Calculated properties

AlGa2Te3 [C2/m]; HSE06+D3; Ga–neighbour distance averaged over the 4 closest atoms: 2.628 Å
Cu2AlGaSeTe3 [Cm]; r2SCAN; Ga–neighbour distance averaged over the 4 closest atoms: 2.616 Å; Al–neighbour distance averaged over the 4 closest atoms: 2.586 Å
Ga3AlSe4TeS [Pm]; HSE06; Ga–neighbour distance averaged over the 4 closest atoms: 2.444 Å; Al–neighbour distance averaged over the 4 closest atoms: 2.422 Å
Ga2Zn6Ag3BO12 [I222]; r2SCAN; Ga–neighbour distance averaged over the 4 closest atoms: 1.851 Å
Ga3InP2Sb2 [C2]; r2SCAN; Ga–neighbour distance averaged over the 4 closest atoms: 2.519 Å
Au2AlGaGe2Se8 [C2]; HSE06; Ga–neighbour distance averaged over the 4 closest atoms: 2.433 Å; Al–neighbour distance averaged over the 4 closest atoms: 2.413 Å
Rb4Al3InGa2 [Imm2]; HSE06; Ga–neighbour distance averaged over the 4 closest atoms: 2.820 Å
GaAl3Pd2La2Ge2 [C2]; r2SCAN; Ga–neighbour distance averaged over the 4 closest atoms: 2.574 Å; Al–neighbour distance averaged over the 4 closest atoms: 2.545 Å
Ga5Al3P2Sb6 [Pm]; r2SCAN; Ga–neighbour distance averaged over the 4 closest atoms: 2.586 Å; Al–neighbour distance averaged over the 4 closest atoms: 2.609 Å
Ga3In5S8 [Cm]; rev-vdW-DF2; Ga–neighbour distance averaged over the 4 closest atoms: 2.436 Å; In–neighbour distance averaged over the 4 closest atoms: 2.578 Å
Al2GaInP2Sb2 [Cm]; r2SCAN; Ga–neighbour distance averaged over the 4 closest atoms: 2.547 Å; In–neighbour distance averaged over the 4 closest atoms: 2.672 Å
GaAl3S4Se2 [Cm]; r2SCAN; Ga–neighbour distance averaged over the 4 closest atoms: 2.333 Å; Al–neighbour distance averaged over the 4 closest atoms: 2.305 Å
Ga2Al2HgSb4Te [Pm]; r2SCAN; Ga–neighbour distance averaged over the 4 closest atoms: 2.672 Å; Al–neighbour distance averaged over the 4 closest atoms: 2.678 Å
Ga7AlCa2 [C222]; PBEsol; Ga–neighbour distance averaged over the 4 closest atoms: 2.566 Å
Al2Ga5InP2As6 [Fmm2]; r2SCAN; Ga–neighbour distance averaged over the 4 closest atoms: 2.443 Å
Ga5AlIn2B2P10 [Cm]; PBEsol; Ga–neighbour distance averaged over the 4 closest atoms: 2.335 Å; Al–neighbour distance averaged over the 4 closest atoms: 2.344 Å
Y2Ni2AlGa3 [Cm]; r2SCAN; Ga–neighbour distance averaged over the 4 closest atoms: 2.508 Å; Al–neighbour distance averaged over the 4 closest atoms: 2.491 Å
Ga2Sr3As4 [C2/m]; r2SCAN; Ga–neighbour distance averaged over the 4 closest atoms: 2.551 Å
Ga2CaBa2P4 [C2/m]; HSE06; Ga–neighbour distance averaged over the 4 closest atoms: 2.447 Å